DFT results

According to PBEsol+D3, monoclinic Al$_{3}$Ga$_{2}$InP$_{6}$ in Pm ((010) in-plane biaxial strain of +1%) has a calculated E$_{gap}$ of 1.33 eV.

At the HSE06 hybrid DFT level, monoclinic HfSSe in P2/m ((100) in-plane biaxial strain of +1.5%) shows a calculated E$_{gap}$ of 1.23 eV.

According to HSE06@PBE, tetragonal BrClH$_{2}$Sr$_{2}$ in P4mm (+0.8% [100] uniaxial strain) has a calculated E$_{gap}$ of 5.04 eV.

At the HSEsol level, tetragonal As$_{2}$MgO$_{6}$ in P4$_{2}$/mnm shows a calculated E$_{gap}$ of 2.39 eV.

At the GGA-PBEsol level, hexagonal LaZn$_{2}$ in P6/mmm ([1$\bar{1}$00]–[0001] shear strain: +1.5%) shows a calculated E$_{gap}$ of 0.00 eV.

According to optB88-vdW, RuCoGeAl in P4mm has a calculated E$_{gap}$ of 0.00 eV.

At the WC level, NiTiF6 in Fm-3m (on the lattice of NiZrF6) shows a calculated E$_{gap}$ of 1.24 eV.

At the HSE06 hybrid DFT level, monoclinic CaLuScSe$_{2}$Te$_{2}$ in P2/m shows a calculated E$_{gap}$ of 1.31 eV.

According to HSE06@PBE, rhombohedral O$_{8}$SiSn$_{3}$ in R$\bar{3}$ (+2.4% (0001) biaxial strain, out-of-plane dimension fixed) has a calculated E$_{gap}$ of 2.35 eV.

At the GGA-PBE level, monoclinic GeSi in Pm (-1% [001] uniaxial strain) shows a calculated E$_{gap}$ of 0.27 eV. Measurements on Si0.5Ge0.5 (alloy, amorphous) find an optical gap of 1.43 eV (film, hydrogenated a-Si,Ge:H, about 50 at.% Ge, magnetron sputtered, Tauc plot).

At the HSE06@PBE level, orthorhombic GeO$_{6}$Si$_{2}$ in C222 (+2% [010] uniaxial strain) shows a calculated E$_{gap}$ of 6.35 eV.

According to HSE06 hybrid DFT, Pb2ZrTiO6 in P4/mmm has a calculated E$_{gap}$ of 2.85 eV.

At the DFT-LDA level, hexagonal MnNbS$_{4}$ in P$\bar{6}$m2 (remark: not the ground state) shows a calculated E$_{gap}$ of 0.00 eV.

According to LAK, S in P3221 (at 4.5 GPa) has a calculated E$_{gap}$ of 1.28 eV. As measured, S (Fddd) at ambient pressure has a band gap of 2.5 eV.

According to r2SCAN meta-GGA, trigonal silicon carbide in P3m1 has a calculated E$_{gap}$ of 2.12 eV. Experimentally, SiC (4H, P63mc) has a band gap of 3.2 eV (300 K).

At the r2SCAN+SOC level, Pd5Ge2Si3 in C2/m (at 2 GPa) shows a calculated E$_{gap}$ of 0.00 eV.

At the r2SCAN+rVV10 level, monoclinic Ga$_{6}$SSe$_{5}$ in Cm shows a calculated E$_{gap}$ of 1.31 eV.

At the GGA-PBEsol level, tetragonal InN$_{4}$Sc$_{3}$ in I4/mmm ((001) in-plane biaxial strain of +2%) shows a calculated E$_{gap}$ of 0.61 eV.

According to HSE06 hybrid DFT, SnGe3O8 in Immm has a calculated E$_{gap}$ of 2.65 eV.

According to HSE06@PBE, orthorhombic strontium zirconate in Cmcm has a calculated E$_{gap}$ of 5.46 eV.

At the GGA-PBE level, orthorhombic AsNi$_{2}$P in Amm2 (Amm2 chemical order, 39% hetero-pairs) shows a calculated E$_{gap}$ of 0.00 eV.

According to GGA-PBE, trigonal C$_{4}$Si$_{5}$Sn$_{3}$ in P3m1 has a calculated E$_{gap}$ of 0.00 eV.

According to TASK, SrCdAsBr in Pmm2 has a calculated E$_{gap}$ of 0.80 eV.

According to PBE0@PBE, hexagonal gallium nitride in P6$_{3}$/mmc has a calculated E$_{gap}$ of 3.20 eV. In experiments on GaN (wurtzite, P63mc), the band gap is 3.45 eV (298 K).

At the LAK level, MoW3 in Fm-3m shows a calculated E$_{gap}$ of 0.00 eV.

According to GGA-PBE, MoW2 in Fmmm has a calculated E$_{gap}$ of 0.00 eV.

At the r2SCAN meta-GGA level, trigonal As$_{5}$Ga$_{6}$P in P3m1 ((10$\bar{1}$0) in-plane biaxial strain of +2.4%) shows a calculated E$_{gap}$ of 0.62 eV.

According to HSE06 hybrid DFT, hexagonal mercury telluride in P6$_{3}$/mmc has a calculated E$_{gap}$ of 0.00 eV. In experiments on HgTe (F-43m), the band gap is 0.0 eV (300 K).

According to HSE06 hybrid DFT, cubic AgAl$_{5}$S$_{8}$ in F$\bar{4}$3m (pressure: 3 GPa) has a calculated E$_{gap}$ of 2.38 eV.

According to GGA-PBE, monoclinic O$_{10}$SbTa$_{3}$ in Pm has a calculated E$_{gap}$ of 1.55 eV.

At the HSE06 hybrid DFT level, trigonal GaIn$_{3}$N$_{4}$ in P3m1 (+1.5% (0001) biaxial strain, out-of-plane dimension fixed) shows a calculated E$_{gap}$ of 0.92 eV.

At the vdW-DF-cx+U level, Cd4Zn2S5Te in P3m1 (at 2 GPa) shows a calculated E$_{gap}$ of 0.37 eV.